Calculated properties

the Pt(111)/w-AlN(0001)/Pt(111) capacitor in short circuit (8 cation planes thick, fcc Pt strained to fit the film, abrupt single-domain model, with 1 N removed and 1 O added for each outermost cation at its top interface, polarized away from the top interface) was studied in RPBE on r2SCAN+rVV10 geometries (remark: not checked against measurements; an electrode reconstructed; an electrode reconstructed in the reference capacitor), where its change in electron barrier height at the top interface relative to the stoichiometric interface equals -0.63 eV.
a polar Pca2_1 HfO₂(001) slab between the (110) faces of two molybdenum electrodes shorted together (8 cation planes thick, bcc Mo strained to fit the film, abrupt single-domain model, polarization counted from cubic fluorite, with 1/2 N added for each outermost cation at its top interface, polarized toward the top interface) was studied in r2SCAN+rVV10 (remark: not checked against measurements), where its change in electron barrier height at the top interface relative to the stoichiometric interface equals -0.53 eV.
Within r2SCAN+rVV10, an MFM capacitor at 0 V (ferroelectric: Pca21 Hf₀.₅Zr₀.₅O₂ (111), both electrodes: Pt (111)) (6 cation planes thick, ordered alloy, fcc Pt strained to fit the film, abrupt single-domain model, polarization counted from cubic fluorite, with La in place of all the outermost cations and 1/2 O removed for each outermost cation at its top interface, polarized away from the top interface) (remark: not checked against measurements; an electrode reconstructed in the reference capacitor) is found to have a change in electron barrier height at the top interface relative to the stoichiometric interface of 0.96 eV.
Within PBEsol on r2SCAN+rVV10 geometries, a short-circuited TaN(111)/Hf₀.₅Zr₀.₅O₂(001)/TaN(111) capacitor with a polar Pca2_1 film and Ta-terminated electrodes (t = 8 cation layers, ordered alloy, B1 TaN strain-matched to the film, abrupt monodomain model, P = 0 for cubic fluorite, 1/2 excess O per outermost cation at the top interface, P pointing from bottom to top) (remark: not checked against measurements; an electrode reconstructed; an electrode reconstructed in the reference capacitor) is found to have a change in electron barrier height at the top interface relative to the stoichiometric interface of -0.64 eV.